Calculated properties

Task: estimate the r²SCAN+rVV10 result for I5IrY4 [C2/m] (remark: the magnetic order is undecided).
Answer: maximum local moment m_max 0.09 Bohr magnetons, saturation magnetisation μ_0M_s 0.04 T, magnitude of the spin polarization at the Fermi level 62 % and energetic preference for ferromagnetism over the lowest-lying alternative ordering 3 meV per magnetic atom

Task: estimate the r2SCAN result for Br2Mg9Se8 [R-3m].
Answer: optical dielectric constant 5.14

Task: estimate the PBE+D3 result for YSbI6 [P312].
Answer: mass density 4.91 g/cc

Task: estimate the r2SCAN result for La6PtRu [P2_1/m].
Answer: degree of current spin polarization (negative when minority-spin dominated) 9 %, min. plasma freq. over all directions 1.79 eV, max. eigenvalue of the ωp tensor 1.96 eV, product of bulk resistivity and electron mean free path 31.4 10⁻¹⁶ Ω m², resistivity–mean free path product along the most favorable axis 29.1 10⁻¹⁶ Ω m² and (ρλ)_max (worst axis) 34.3 10⁻¹⁶ Ω m²